hybrid DFT (HSE06) gives V_O near the amorphous-Al2O3/ZnO(11-20) interface (3.9-Å depth into ZnO relative to interface 2, bonded to 4 Zn atoms) (remark: one site in one model; this method missed its lab check) an energy of the +2/0 transition level relative to the valence-band edge of ZnO of 1.68 eV, an EC − Et (+2/0, ZnO) of 0.84 eV, a trap energy ET − EV for the +2/0 transition, with respect to the a-Al2O3 valence band of 2.26 eV and a trap level (+2/0) below EC of a-Al2O3 of 3.18 eV.